With hybrid DFT (HSE06), we obtain for rhombohedral C3Mo2NZr2 [R-3m, #166] (remark: doubtful: it includes the strain energy of another functional's geometry) a formation enthalpy of -0.47 eV atom⁻¹.
Calculations on TiSe2 [P63mc] (-3% biaxial strain in the (0001) plane) with r2SCAN+D3(BJ) yield a density of states within about 0.2 eV of the Fermi energy of 0.282 states/eV per atom, a total energy per atom referenced to zero strain of 19.40 meV/atom and a direction-averaged in-plane stress σip (positive for tension) of -4.390 GPa.
Calculations on tetragonal Sc-Cu compound Sc3Cu4 [I4/mmm, #139] with DFT-PBEsol yield a formation enthalpy of -0.19 eV atom⁻¹.
Calculations on cubic Co4N12P6S [I-43m, #217] with DFT-PBEsol (remark: not the ground state) yield a formation enthalpy of -0.33 eV atom⁻¹.
Calculations on Cd3Sn2Se2Te3 [C2/m] with WC yield a density of states within about 0.2 eV of the Fermi energy of 0.123 states/eV per atom.
Calculations on trigonal C5Si2Ta2W [P3m1, #156] with DFT-PBEsol yield a cell volume per atom of 12.2 Å³/atom.
Calculations on hexagonal Sr-Pd-Cu compound SrPdCu4 [P-6m2, #187] (+1.5% isotropic strain within the (0001) plane) with hybrid DFT (HSE06) yield a density of states within about 0.2 eV of the Fermi energy of 0.212 states/eV per atom.
Calculations on orthorhombic hafnium nickel oxide Hf3NiO [Cmcm, #63] with DFT (r2SCAN) yield a ρ of 13.14 g/cc, an average nearest-neighbor distance ⟨dNN⟩ of 2.341 Å, a unit cell dimension a of 3.297 Å, a unit-cell parameter b of 10.81 Å, a cell length c of 8.650 Å and a mean bond length between the O site and its 6 nearest neighbours of 2.275 Å.
With PET-OMat-S (machine-learned potential), we obtain for orthorhombic Ca-Ir-Pd compound CaIrPd [Imma, #74] an incompressibility of 126 GPa.
With DFT (r2SCAN), we obtain for orthorhombic Mn-Pt-Ni compound Mn2Pt2Ni3 [Cmmm, #65] a magnetic moment per atom of 1.58 μB/atom.
With DFT-PBEsol, we obtain for cubic U-Ti compound UTi2 [Fd-3m, #227] a cell volume per atom of 17.7 Å³/atom.
Calculations on wadsleyite (Mg2SiO4) [Imma] with MS-PBEl yield a theoretical minimum direct band gap of 5.388 eV. Experiment gives Mg2SiO4 (forsterite, Pnma) a band gap of 8.7 eV (300 K, normal-incidence specular reflectance).
With HSE06+D3, we obtain for monoclinic C7H8N4Te [P21, #4] (-2% isotropic strain within the (010) plane) a unit cell dimension a of 4.447 Å, a unit-cell parameter b of 5.825 Å, a cell length c of 17.11 Å, a ρ of 2.067 g/cc, an average nearest-neighbor distance ⟨dNN⟩ of 1.207 Å and a smallest first-neighbour distance of carbon of 1.080 Å.
Calculations on tetragonal ordered Ge0.5Si2.5N4 [I-4, #82] with vdW-DF3-opt2 yield a cell volume per atom of 10.0 Å³/atom.
Calculations on rhombohedral lead sulfide [R3m, #160] with TASK yield a CBM effective mass of 0.98 m0. Experimentally, PbS (Fm-3m) has an electron mass of 0.16 m_e (300 K, n-type, 1-17e17 cm-3, apparent Faraday mass assuming spherical energy surfaces, Faraday rotation).
Calculations on FrCsNaSb [P-3m1] with DFT (r2SCAN) yield a formation enthalpy of -0.53 eV atom⁻¹.